Calculated properties

PBEsol on HSE06 geometries gives carbon on the nitrogen site complexed with magnesium on the boron site in c-BN (charge -1, spin 1/2, about C3v symmetry, nucleus: C with 3 B at 1.54 Å and 1 Mg at 1.88 Å, part of the defect and with the most spin) an isotropic ¹³C hyperfine coupling constant of 55.8 MHz, a b(¹³C) (where A∥ = a + 2b) of 64.9 MHz and a ∫(ρ↑ − ρ↓) dV over the atom's Voronoi cell of 0.582 electrons.

PBEsol on HSE06 geometries predicts that chlorine on the carbon site complexed with magnesium on the silicon site in 4H-SiC (4H polytype, charge 0, spin 1/2, on the hexagonal site of C and the quasi-cubic site of Si, about C1 symmetry, nucleus: C with 4 Si at 1.83 to 1.90 Å, 1.83 Å from the atom with the most spin, the lower in isotropic coupling's size of 2 such) has an isotropic ¹³C hyperfine coupling constant of 22.4 MHz, a b(¹³C) (where A∥ = a + 2b) of 1.85 MHz and a ∫(ρ↑ − ρ↓) dV over the atom's Voronoi cell of 0.028 electrons.